First-principles data

B2 CoGa (space group No. 221), biaxially strained by +3% in the (111) plane, cell otherwise fixed
functional: LDA
density of states within about 0.2 eV of the Fermi energy: 0.745 states/eV per atom
Fermi-surface average of vF: 2.631 10⁵ m/s
ΔE vs. the undeformed cell: 29.39 meV per atom
mean biaxial stress (tension positive): 13.26 GPa

HfMnAu4 (space group No. 123), under 4 GPa pressure
functional: GGA-PBEsol
density of states within about 0.2 eV of the Fermi energy: 0.430 states/eV per atom
spin polarisation in the vicinity of the Fermi level: 15.93 %
highest spin magnetic moment among all atomic sites: 3.947 μB

Mo4InC2As (space group No. 187), cell parameters taken from V4InC2As
functional: r2SCAN-L
density of states within about 0.2 eV of the Fermi energy: 0.564 states/eV per atom

MnCo4Ga3 (space group No. 166)
functional: HSE03
density of states within about 0.2 eV of the Fermi energy: 0.453 states/eV per atom
spin polarisation in the vicinity of the Fermi level: -49.18 %
highest spin magnetic moment among all atomic sites: 3.990 μB

Zr3Au2In (space group P4/mmm)
functional: GGA-PBEsol
density of states within about 0.2 eV of the Fermi energy: 0.856 states/eV per atom
shear modulus (VRH average): 49.17 GPa
Hill Young's modulus EH: 130.6 GPa
elastic tensor component C11: 158.1 GPa
elastic tensor component C12: 96.93 GPa
elastic tensor component C13: 112.7 GPa

LaPdGe (space group No. 109)
functional: optB86b-vdW
density of states within about 0.2 eV of the Fermi energy: 0.619 states/eV per atom

CaCuRuGe2 (space group No. 119)
functional: r²SCAN
density of states within about 0.2 eV of the Fermi energy: 0.548 states/eV per atom

Ta2Nb2GeSi (space group P4mm)
functional: HISS+SOC
density of states within about 0.2 eV of the Fermi energy: 0.323 states/eV per atom